| crystal | space group | functional | net spin moment [μB/atom] |
|---|---|---|---|
| Li2Mg(CO3)2 | C2/m | HSE | 0.00 |
| Cu$_{2}$SbTe | P2$_{1}$/c | r²SCAN | 0.00 |
| beta-LaSc3(BO3)4 | R32 | r²SCAN | 0.00 |
| La2S3 | Pnma | r²SCAN | 0.00 |
| Mn$_{2}$Ni$_{3}$As$_{3}$ | P6$_{3}$/mcm | r²SCAN | 1.00 |
| Sc$_{6}$ZnGaO$_{2}$ | Fm$\bar{3}$m | r²SCAN | 0.00 |
| potassium hexachloroniobate(V) (KNbCl$_{6}$) | Cc | r2SCAN+rVV10 | 0.00 |
| ThSiAs | P4/nmm | r2SCAN+rVV10 | 0.00 |
| BaNiAc2O5 | Immm | r2SCAN+U | 0.00 |
| Ca2LuI6 | P2/m | r2SCAN+rVV10 | 0.00 |
| CaMgBeN$_{2}$ | P2$_{1}$/c | r²SCAN | 0.00 |
| Sr2CoIrO6 | Fm-3m | r²SCAN | 0.60 |
| Ra2AcTaO6 | C2/m | r²SCAN | 0.00 |
| manganese hexafluorozirconate (MnZrF$_{6}$) | R$\bar{3}$ | r²SCAN | 0.00 |
| CsAuHg | Cmcm | r2SCAN+rVV10 | 0.00 |
| RbYbI$_{3}$ | Pnma | GGA-PBE | 0.00 |